DFT results

With r2SCAN+rVV10, we obtain for (In, Sb) co-doped anatase TiO<sub>2</sub> (1 In_Ti + 1 Sb_Ti in 16 f.u.) (space group P1, fully optimized lattice, most stable atomic arrangement found) (remark: not checked against measurements) an effective coordination number (ECN) of antimony of 6, a greatest distance of any Sb atom from its ideal site of 0.07 angstrom, an average length of the bonds to indium of 2.100 angstrom, a minimum In bond distance d<sub>min</sub> of 2.056 angstrom, an effective coordination number (ECN) of indium of 5.9 and a greatest distance of any In atom from its ideal site of 0.04 angstrom.